Calculated properties

chalcopyrite BeCN2
functional: HSE06+BSE
n(589 nm) with excitonic effects: 2.170

ZnSc2SnO6 (R3, no. 146)
functional: G0W0+BSE
n(589 nm) with excitonic effects: 2.153

ordered Mg0.75Cd0.25TiN2 (P1, no. 1)
functional: HSE06+BSE
n(589 nm) with excitonic effects: 2.751

ordered Ba0.5Sr0.5Al2O4 (P1, no. 1)
functional: HSE06+BSE
n(589 nm) with excitonic effects: 1.779

CF-type calcium monoaluminate, +3% biaxial strain in the (001) plane
functional: HSE06+BSE
n(589 nm) with excitonic effects: 1.898
measured: unstrained CaAl2O4 (P21/c): refractive index 1.643 (at 589 nm)

BaNaSeF (P4/nmm, no. 129)
functional: HSE06+BSE
n(589 nm) with excitonic effects: 2.256

YInAl2N4 (C2/m, no. 12)
functional: HSE06+BSE
n(589 nm) with excitonic effects: 2.779

BaMgAg2As2O8 (P-3)
functional: HSE06+BSE
n(589 nm) with excitonic effects: 1.970

C6N4 (ethenetetracarbonitrile) (P-43m, no. 215)
functional: HSE06+BSE
n(589 nm) with excitonic effects: 2.160

NiAs-type MgTe (P63/mmc)
functional: HSE06+BSE
n(589 nm) with excitonic effects: 3.386

ordered MgIn1.5Ga0.5O4 (R-3m, no. 166)
functional: HSE06+BSE
n(589 nm) with excitonic effects: 2.002

Zn3P2O8 (P-1, no. 2), -2.25% uniaxial strain along [010]
functional: G0W0+BSE
n(589 nm) with excitonic effects: 1.762

Ca3Al3Sn2SbO14 (P321, no. 150)
functional: HSE06+BSE
n(589 nm) with excitonic effects: 1.884

BaAl2O4 (barium aluminum oxide) (P6322, no. 182)
functional: HSE06+BSE
n(589 nm) with excitonic effects: 1.792
measured: BaAl2O4 (P63): refractive index 1.683 (at 589 nm)

Ge2H4O2SSe (Pc, no. 7), at 2 GPa
functional: HSE06+BSE
n(589 nm) with excitonic effects: 2.360

BaAl2Ga2O7 (P63/m, no. 176), at 6 GPa
functional: HSE06+BSE
n(589 nm) with excitonic effects: 1.869

As4N6O (Pnnm, no. 58)
functional: HSE06+BSE
n(589 nm) with excitonic effects: 2.133

GeHfO3 (Pm-3m, no. 221), at 9 GPa
functional: HSE06+BSE
n(589 nm) with excitonic effects: 2.969

Pb2HfZrF12 (C222)
functional: HSE06+BSE
n(589 nm) with excitonic effects: 1.849

Mg2GeO4 (magnesium orthogermanate) (Fd-3m, no. 227), at 2.5 GPa
functional: HSE06+BSE
n(589 nm) with excitonic effects: 1.832
measured: Mg2GeO4 (spinel, Fd-3m) at ambient pressure: refractive index 1.768 (at 589 nm)

Sc3O4Br (P4/mmm)
functional: HSE06+BSE
n(589 nm) with excitonic effects: 2.227

ordered Ga0.2Al0.8N (I4/m, no. 87), -4.5% uniaxial strain along [100]
functional: HSE06+BSE
n(589 nm) with excitonic effects: 2.398

Ga2Si2O7 (C2/m, no. 12), -1.2% uniaxial strain along [001]
functional: HSE06+BSE
n(589 nm) with excitonic effects: 1.859

PbF2 (plumbous fluoride) (P4/nmm, no. 129)
functional: HSE06+BSE
n(589 nm) with excitonic effects: 2.138
measured: PbF2 (CaF2 type, Fm-3m): refractive index 1.767 (at 589 nm)